Within rev-vdW-DF2, Pb2BiTaO6 in C2/m, no. 12 (biaxially strained by -1% in the (100) plane) is found to have a conduction-band effective mass of 0.46 m_0.
Within DFT-LDA, La2Si2O7 in C2/m, no. 12 is found to have a conduction-band effective mass of 0.59 m_0.
HfZrN2O in I4mm, no. 107 was studied in LDA+U (remark: doubtful), where its conduction-band effective mass equals 0.31 m_0.
Cs2HfBr5I in I4mm, no. 107 was studied in DFT (PBEsol) (remark: doubtful), where its conduction-band effective mass equals 1.28 m_0.
ZrSe2O6 in P-3m1, no. 164 (biaxially strained by -3% in the (0001) plane) was studied in rev-vdW-DF2, where its conduction-band effective mass equals 0.84 m_0.
C10H14O4Pt in P-1, no. 2 was studied in TASK (remark: doubtful), where its conduction-band effective mass equals 3.21 m_0.
Within r2SCAN meta-GGA, Cs3RbSe2 in P-4m2, no. 115 is found to have a conduction-band effective mass of 0.34 m_0.
Ga5Al3Te3Se5 in P3m1, no. 156 (at a pressure of 0.5 GPa) was studied in r2SCAN+D3(BJ), where its conduction-band effective mass equals 0.48 m_0.
Within r2SCAN meta-GGA, ScInGaAlSe6 in R3, no. 146 is found to have a conduction-band effective mass of 0.57 m_0.
Within HSE06 hybrid DFT, MgPb2SnTe3S in Pm, no. 6 (remark: doubtful) is found to have a conduction-band effective mass of 0.26 m_0.
HgPbS2 in P-4m2, no. 115 was studied in r2SCAN+rVV10, where its conduction-band effective mass equals 0.27 m_0.
Cd3ZnSe2Te2 in R3m, no. 160 was studied in DFT (PBEsol) (remark: doubtful: the gap is so narrow that the bands may be inverted), where its conduction-band effective mass equals 0.04 m_0.
SO3 in P-421c, no. 114 (at a pressure of 2 GPa) was studied in N12, where its conduction-band effective mass equals 0.87 m_0.
Within HSE06 hybrid DFT, Al3B2P5 in I-4m2 is found to have a conduction-band effective mass of 0.35 m_0.
C2ClNO in P-1, no. 2 was studied in r2SCAN+D3(BJ), where its conduction-band effective mass equals 3.20 m_0.
Within r2SCAN meta-GGA, CdTa2O6 in C2/m, no. 12 (remark: doubtful) is found to have a conduction-band effective mass of 0.93 m_0.